Formula; Symmetry; Case; Theory; Remark; Result
reaction Rh(Me-amd)* + O* → Rh(CH3NC(CH3)NCH2)* + OH* on Rh(111); -; Me-amd: N,N'-dimethylacetamidinate; r2SCAN+rVV10//rev-vdW-DF2; "the same calculation in rev-vdW-DF2 missed its lab check; the slab's lower magnetic state isn't used"; activation barrier from reactants adsorbed at infinite separation 1.06 eV
diamond cubic Si; Fd-3m; Te on Si's site next to a vacancy of Si, net spin 2 μB at charge 0 and 1 μB at charge -1; DFT (r2SCAN); the spin is unsure; "ΔQ in the one-dimensional configuration coordinate diagram (0/-1) 2.77 amu^½ Å; largest single-atom relaxation between charge states 0 and -1 0.19 angstrom"
β-Si3N4(0001) functionalized with NH2 at 6.0/nm² and NH at 6.0/nm²; -; band of the symmetric N-H stretch of weakly hydrogen-bonded NH2 bonded to Si (one mode per cell) at the reacting site after the step N-H* + HfCp(NMe2)3 → N-Hf(C5H5)(NMe2)2* + HNMe2, cell area 1.5 nm²; r2SCAN+rVV10; "not checked against measurements; the product may have lower forms"; integrated IR absorption intensity per cell, polarised along the surface normal 2.7 km/mol
gaseous CS2; -; name: carbon disulfide; ωB97M-V without VV10//ωB97X-D3(BJ); not checked against measurements; mean electronic polarisability at zero frequency 8.36 Å^3
aqueous cleavage of the Si-O bond of Si(OH)3-OH by HF with acetic acid; -; 3 extra explicit H2O, [preassociated etchant] = 1 M, associative mechanism; ωB97M-V/SMD//B3LYP-D4; this method missed its lab check; "electronic energy ΔE of the prereaction complex referenced to the free reactants -47.5 kJ mol⁻¹; electronic energy of the first saddle point (Si–F bond formation) measured from the separated reactants -16.9 kJ mol⁻¹; electronic energy of formation of the first intermediate (adduct) from the isolated reactants -39.5 kJ mol⁻¹; ΔE_elec of the H-transfer transition state TS2 vs. separated reactants -39.3 kJ mol⁻¹; electronic energy of the addition intermediate Int2 relative to the separated-reactant asymptote -58.9 kJ mol⁻¹; electronic energy of INT3 (adduct) relative to the separated reactants -58.7 kJ mol⁻¹"
gaseous ClF4⁻; -; singlet, anion of: chlorine tetrafluoride; ωB97X-D3(BJ); -; "zero-point vibrational energy 0.214 eV; lowest harmonic vibrational frequency 192 cm-1; maximum harmonic wavenumber ν̃_max 570 cm-1"
4H-SiC (P63mc) with a substitutional Bi concentration of 3.0×10²¹/cm³ (6.25% of Si lattice sites); -; periodic array of neutral dopants, site beside 4 C (quasi-cubic), at the undoped r2SCAN lattice, site symmetry 3m; DFT (r2SCAN); "not checked against measurements; another form is close in energy, and other methods may prefer it"; "average distance from Bi to its nearest neighbors 2.133 angstrom; d_min(Bi–NN) 2.125 angstrom; maximum nearest-neighbour distance of Bi 2.159 angstrom; Bi off-center displacement 0.05 angstrom; mean bond distance between the atom to be replaced and its first neighbours in the perfect host crystal 1.885 angstrom; average linear lattice expansion if the cell were free to relax 1.501 %"
one Na atom on free-standing monolayer InSe with one Se vacancy in the upper face; -; -; RPBE on r2SCAN+rVV10 geometries; the same calculation in r2SCAN+rVV10 missed its lab check; "binding energy at the global-minimum site with respect to the free atom, positive if bound 1.61 eV; energy of the transition state for crossing the sheet, with the free atom as zero 0.74 eV; relative energy of the deepest site (zero: adatom on pristine sheet) -0.62 eV; energy difference between the penetration transition state and an adatom on the pristine sheet, positive if the transition state is higher 1.73 eV"
an intermediate of the gas-phase oxidative addition W(CO)5 + CH4 → WH(CH3)(CO)5; -; singlet, with both the old and the new bonds, off the path; r2SCAN-D4//ωB97X-D3(BJ); not checked against measurements; H_rel (298 K, separated reactants as zero) -39.1 kJ mol⁻¹
the gas-phase reaction Nb(OMe)5 → NbH(OMe)4 + HCHO; -; -; ωB97M-V//PBE0-D3(BJ); not checked against measurements; "enthalpy change of the reaction at 298 K 203.9 kJ mol⁻¹; ΔG_rxn at 298 K and 1 bar 157 kJ mol⁻¹; ΔG_rxn at 500 K and 1 bar 125 kJ mol⁻¹; ΔG_rxn at 700 K and 1 bar 93 kJ mol⁻¹"
an extra O atom in amorphous Ta50Si20N30; -; mean over cells; DFT (r2SCAN); "not checked against measurements; a learned potential made the glass"; zero-point correction to the activation energy of permeation (from triplet O2 gas) 0.02 eV
Zr-O hydrolysis step in acidic wet etching of ZrO2 (modeled by the ZrF3-OZr(OH)3 cluster) with aqueous H3O⁺; -; 3 extra explicit H2O, [etchant] = 1 M, hydrolysis pathway; B3LYP-D4/C-PCM; "this method missed its lab check; the metal has fewer neighbors than in many solids, so may react far more easily than its film; the metal may hold too few waters; ωB97M-V's barriers on metals are below measured ones; forms with a further bridge, which can be much lower, were left out"; rise in G at 25 °C evaluated between the same two points as the ωB97M-V barrier 49.8 kJ mol⁻¹
rock-salt Al0.75Sc0.25N doped with 12.5 at.% Gd (cation basis); -; no applied stress, one SQS realization with cell contents Al30Sc12Gd6N48; DFT (LDA); "the same calculation in HSE06 missed its lab check; 4f levels left out"; calculated VBM–CBM gap (counting any defect levels) 0.8 eV
NiAs-type nickel bismuthide; -; -; RPBE + Boltzmann transport with electron-phonon scattering; the same calculation in r2SCAN missed its lab check on Hall coefficients for a constant mean free path; "weak-field ordinary Hall coefficient at 295 K with the magnetic field along the a axis -0.854 ×10⁻¹⁰ m³/C; R_H (ordinary, B → 0, B ∥ c, T = 295 K, negative if electron-like) -1.58 ×10⁻¹⁰ m³/C; low-field ordinary Hall constant at 295 K, averaged over field directions (positive if hole-like) -1.09 ×10⁻¹⁰ m³/C; Hall mobility μ_H limited by electron-phonon scattering (T = 295 K, from orientationally averaged quantities) 9.8 cm²/Vs"
Ge-substituted anatase TiO2 (1 Ge on Ti sites per 8 formula units); -; P-42m phase, no external stress; DFT (LDA); not checked against measurements; calculated VBM–CBM gap 2.0 eV
fluorinated rutile SnO2 (110) facet with 9.3 × 10¹⁴ F atoms/cm²; -; ligand transfer F* + AlCl(CH3)2 → CH3* + AlFCl(CH3), which hands CH3 to a top Sn atom (originally bonded to 5 O and 1 F), 1.29 nm² surface cell; HSE06-D3(BJ)//r2SCAN+rVV10; "not checked against measurements; its electronic state is in doubt; sensitive to the slab's thickness"; adsorption energy of the unreacted molecule (negative = exothermic) -1.24 eV
CuAl; C2/m, no. 12; substitutional Al on the Cu sublattice paired with a single Cu vacancy, angle between the a and c axes of 125°; RPBE + transition-state theory with r2SCAN vibrations; "the same calculation in r2SCAN missed its lab check on diffusion in compounds; a lower path may exist"; log10 D_d ∥ a (defect diffusivity in cm²/s, T = 300 °C) -12.6
Nb-doped In2O3 (Ia-3, 9.5×10²⁰ cm⁻³, 3.12% of In sites substituted); -; r2SCAN cell dimensions of the dopant-free crystal, periodic neutral dopants on 6-coordinate sites with O ligands, local point group 2, spin-orbit effects excluded; DFT (r2SCAN); "not checked against measurements; another form is close in energy, and other methods may prefer it; the mass is rough, as the band is strongly mixed"; carrier group velocity at the Fermi surface divided by that of the pristine host band, corrected for the array's zone folding 0.75
a-InGaZnO (In:Ga:Zn = 4:1:1); -; "O atom (bonded to 3 In and 1 Ga; 2.63 Å from the defect) at interstitial H (charge +1; as a hydroxyl; nearest metals Zn at 2.4 Å, In at 2.5 Å, In at 2.6 Å, In at 2.7 Å and In at 2.7 Å)"; DFT (r2SCAN); "not checked against measurements; a learned potential made the glass; without the cell's charged background, about 0.2 eV higher per unit of positive charge; with the core hole its sign may differ"; "initial-state O 1s core-level binding energy shift relative to the O average in the defect-free film 0.00 eV; initial-state O 1s core-level binding energy shift relative to the same atom in the defect-free structure -0.06 eV"
AlMe2Cl adsorbed on α-quartz SiO2(10-10) with 7.6 vicinal silanols per nm²; -; coverage 0.76 per nm², intact; rev-vdW-DF2//r2SCAN+rVV10; "the same calculation in r2SCAN+rVV10 missed its lab check; counts from the monomer, though the vapour can be largely dimers"; adsorption energy, negative when adsorption is favourable -1.23 eV
ruthenium metal; P6_3/mmc, no. 194; vacancy-trapped carbon, nearest neighbors of C: 5 Ru; RPBE on rescaled r2SCAN geometries; not checked against measurements; "interstitial C–vacancy binding energy without zero-point correction (positive = attractive) 0.83 eV; vacancy trap binding energy for the carbon interstitial (attraction positive, r2SCAN ZPVE included) 0.85 eV"
Si-O hydrolysis step in acidic wet etching of SiO2 (modeled by the Si(OH)3-OSi(OH)3 cluster) with aqueous H3O⁺; -; no further explicit waters, etchant at 1 mol/L, associative path; LC-ωPBE-D3(BJ)/SMD//B3LYP-D4; "this method missed its lab check; the change with temperature is unreliable; with so few waters the separated reactants lie too high, so the etchant seems too reactive"; "log10 of the Eyring rate constant per bond (s⁻¹) at 80 °C and 1 M etchant -0.8; log10 of the Eyring rate constant per bond (s⁻¹) at 160 °C and 1 M etchant 1.9"
rutile TiO2; -; (111) film clamped to the lattice of IrO2, space group Cm, the ideal rutile cell's axes a ≤ b, single domain at 0 K and fixed strain; DFT-PBEsol; "the same calculation in r2SCAN+rVV10 missed its lab check; functionals disagree on whether it's polar; the cell is polar, so this may be a frozen ferroelectric's response; its symmetry isn't settled; r2SCAN+rVV10 missed a lab check of how strain shifts anatase's soft mode; undoped rutile TiO2 comes out much too soft"; "through-thickness polarization induced by a 1 MV/cm field (polarity with the stronger response) 23.00 μC/cm²; energy-storage density W at 1 MV/cm normal to the film in the softer sense 8.75 J/cm³"
SrTiO3 (perovskite, 8 f.u. cell, 6 La in place of Sr, 6 Al in place of Ti); -; one quasi-random cell, stress-free, space group Ama2; r2SCAN+rVV10; not checked against measurements; "average bond length at the Sr sites 2.705 angstrom; shortest nearest-neighbour bond length at Sr sites 2.570 angstrom; effective number of neighbours coordinating strontium 11.3; largest strontium shift from the ideal position 0.07 angstrom; average bond length at the La sites 2.644 angstrom; shortest nearest-neighbour bond length at La sites 2.493 angstrom"
elemental silver; Fm-3m, no. 225; substitutional Cu on the Ag site at the maximum of the generalized stacking fault energy (GSFE) curve for 1/6[11-2] slip on the (111) plane; RPBE on r2SCAN geometries; not checked against measurements; "ΔE_seg (site adjacent to the fault plane, nearest position, negative = segregation favored) 0.008 eV; segregation energy at the lowest-energy site near the fault (negative = bound) 0.001 eV"
m-hafnium dioxide; -; N–H complex (N(O)–H(i)), O site, CN = 4 (Hf), d_avg = 2.20 Å, M = 1 μB (q = -1), 0 μB (q = -2), metastable at q = -1; r2SCAN + one-dimensional multiphonon theory with HSE06 coupling; "one charge is never the lowest (negative U); the pair isn't bound at some charges; the host also self-traps holes; from an extrapolated curve; other routes probably dominate; near or past the s-wave limit, so it only shows fast capture; such values missed their lab check badly, and real capture can be far faster"; direct MPE hole capture cross section at 300 K (initial charge -2) 2.3e-14 cm²
gas-phase ligand exchange between Al(N(CH3)2)3 and SiH4 yielding Al(N(CH3)2)2(SiH3) and HN(CH3)2; -; -; ωB97M-V//ωB97X-D3(BJ); -; "Eckart tunneling correction factor for the highest transition state at 100 °C 3.7; Eckart tunneling correction factor for the highest transition state at 200 °C 2.2; Eckart tunneling correction factor for the highest transition state at 300 °C 1.7; Eckart tunneling correction factor for the highest transition state at 400 °C 1.5"
aluminum replacing hafnium paired with a vacancy of oxygen at the 180-degree domain wall on (010) in polar orthorhombic (Pca21) HfO2; -; Pbca-like DW, reversed tetragonal mode, in-register polar layers, q = +1, pair at nonpolar parent positions (0, 0, 0) and (0.25, -0.25, 0.25), O site (CN = 3), A_DW = 53 Å² per pair; r2SCAN+rVV10; -; "shortest bond length of Al at its most favorable position at the domain wall 1.83 angstrom; Bader charge of Al at its most stable site at the domain wall 2.59 e; shortest aluminum bond in the energetically preferred domain 1.83 angstrom; q_Bader(Al) in the preferred domain 2.59 e"
the gas-phase reaction RuO4 + cyclo[NHSiH2NHSiH2] → RuO3(cyclo[NSiH2NHSiH2])(OH); -; "second reactant: a molecular model of a silazane ring of two Si; surface modeled: silicon nitride"; ωB97X-D3(BJ); a species has a lower, rearranged form; "distance in the product between the formerly bonded H and N atoms 3.29 angstrom; H–N Mayer bond order in the product (broken bond) 0.00; product Ru-N bond length (bond formed by the reaction) 1.96 angstrom; Mayer bond order of the product's new ruthenium–nitrogen bond 0.94; product H-O bond length (bond formed by the reaction) 0.97 angstrom; Mayer bond order of the product's new hydrogen–oxygen bond 0.93"
Ga dangling bond (backed by three N) with added H near the interface of Al2O3 on Al0.25Ga0.75N(0001); -; 0.8 Å from the Al2O3/Ga-face Al0.25Ga0.75N(0001) interface (interface 1), on the Al0.25Ga0.75N side; TASK; "one site in one model; a metastable level in HSE06; a lower structure may be missing; the passivant doesn't stay bonded at the defect; the defect moves or rebonds away from this site; the same calculation in HSE06 missed its lab check"; E(+2/+1) − E_V, with E_V of Al0.25Ga0.75N 1.85 eV
gaseous TaCl5(PMe3)⁻; -; doublet, anion of: pentachloro(trimethylphosphine)tantalum; ωB97X-D3(BJ); -; zero-point vibrational energy 3.311 eV
Ge–Ge bond scission in the Ge model cluster GeHF2–GeH3 by F⁻(aq); -; 3 extra explicit H2O, [etchant] = 1 M, associative pathway; LC-ωPBE-D3(BJ)/SMD//B3LYP-D4; this method missed its lab check; "relative Gibbs energy of TS4 (hydrogen transfer, 25 °C, separated reactants taken as zero) 129.3 kJ mol⁻¹; relative Gibbs energy of the post-reaction complex (25 °C, separated reactants as zero) -1.1 kJ mol⁻¹"